Task: estimate the r2SCAN+rVV10 result for the reaction Hf-O + H2O → Hf-OH + H-O of one molecule with one Hf-O bond in Hf₂Si₂O₅N₂ (amorphous) (at one 1.89 Å bond picked as typical, with the attacked Hf bonded to 3 O and 2 N, and the leaving O to 1 Si and 1 Hf at an angle of 157° to the bond, in the product) (remark: a learned potential made the glass; the attacked bond doesn't fully break).
Answer: Bader charge on Hf at the site of attack 2.57 e, Bader charge of the leaving oxygen -1.48 e, atoms-in-molecules (AIM) net charge of the molecule's oxygen -1.27 e and atoms-in-molecules (AIM) net charge of the transferred hydrogen 0.69 e